Calculated properties

crystal & space group & functional & shear modulus [GPa] & elastic modulus (E) [GPa] \\
\hline
trigonal AlVTiN & P-3m1, No. 164 & r2SCAN & 137 & 328 \\